Calculated properties

With MACE-MPA-0 (machine-learned potential), we obtain for a (11-20)-oriented In<sub>2</sub>Al<sub>3</sub>AsSb<sub>4</sub> surface (space group R3m) (6.7 Å film) a surface energy per unit area of 0.4 J/m^2.